First-principles data

crystal & space group & functional & result \\
\hline
Cu$_6$Zn$_8$Ge & R$\bar{3}$ & r2SCAN & resistivity times mean free path along worst axis 15.5 ×10⁻¹⁶ Ω m² \\
Ca$_2$PdAu$_3$Ga$_4$ & P$\bar{4}$m2 & r2SCAN & volume 19.8 Å³ per atom \\